At the LAK ΔSCF on r2SCAN geometries level, an O atom (neighbours Ga at 1.84 Å (which has 4 O), Zn at 2.05 Å (4 O), Zn at 2.14 Å (4 O), Zn at 2.21 Å (5 O)) in amorphous InGaZnO4 of low density (5.53 g/cm³) (defect-free, quenched sample 5) (remark: not checked against measurements; a learned potential made the glass) shows a XPS chemical shift ΔE$_b$ of the O 1s level relative to its mean in the defect-free film of -0.05 eV.